DFT results

[r2SCAN on HSE06 geometries] 3C-SiC (space group F4̄3m), missing C atom complexed with a missing C atom, 3C polytype, charge +1, spin 1/2, about Cs symmetry, nucleus: Si with 3 C at 1.87 to 1.91 Å and 1 Si at 2.63 Å, with the most spin, mean of 2 alike: net spin on the atom (in its Voronoi cell) = 0.225 electrons
[DD-PBE0 on HSE06 geometries] diamond cubic Si (space group Fd3̄m), As interstitial, charge 0, spin 1/2, about Cs symmetry, nucleus: Si with 4 Si at 2.31 to 2.36 Å, 3.77 Å from the atom with the most spin, mean of 2 alike: net spin on the atom (in its Voronoi cell) = 0.019 electrons
[r2SCAN on HSE06 geometries] α-quartz SiO2 (space group P3221), Cr on Si's site, charge -1, spin 3/2, about C2 symmetry, nucleus: Si with 4 O at 1.57 to 1.63 Å, 3.2 Å from the atom with the most spin, mean of 2 alike: net spin on the atom (in its Voronoi cell) = 0.010 electrons
[hybrid DFT (HSE06)] beta-Si3N4 (space group P63/m), vacancy of Si, charge -3, spin 1/2, about Cs symmetry, nucleus: Si with 4 N at 1.66 to 1.76 Å, 3.7 Å from the atom with the most spin, mean of 2 alike: net spin on the atom (in its Voronoi cell) = 0.008 electrons, net p spin on the atom (in its PAW sphere) = 0.001 electrons, net d spin on the atom (in its PAW sphere) = 0.004 electrons
[DD-PBE0 on HSE06 geometries] monoclinic HfO₂, missing O atom complexed with a missing O atom, charge +1, spin 1/2, on the O site with 4 Hf at a mean 2.20 Å and the O site with 3 Hf at a mean 2.08 Å, about C1 symmetry, nucleus: Hf with 5 O at 2.02 to 2.16 Å, 4.06 Å from the atom with the most spin: net spin on the atom (in its Voronoi cell) = 0.142 electrons
[DD-PBE0 on HSE06 geometries] zincblende GaP, missing Ga atom complexed with a missing P atom, charge +2, spin 1, about Cs symmetry, nucleus: Ga with 4 P at 2.35 to 2.37 Å, 4.43 Å from the atom with the most spin, mean of 2 alike: net spin on the atom (in its Voronoi cell) = 0.006 electrons
[PBEsol on HSE06 geometries] Si2N2O (space group Cmc21), N on O's site next to a vacancy of O, charge 0, spin 1/2, about Cs symmetry, nucleus: Si with 1 O at 1.62 Å and 3 N at 1.72 to 1.73 Å, 3.85 Å from the atom with the most spin, mean of 2 alike: net spin on the atom (in its Voronoi cell) = 0.001 electrons